SrSnSe2 (R-3m), (11-20) surface, 8.8 Å film
functional: PBE
electron affinity χ: 2.52 eV

3R-WS2 (R3m), sheet, 1 layer
functional: PBE
electron affinity χ: 3.59 eV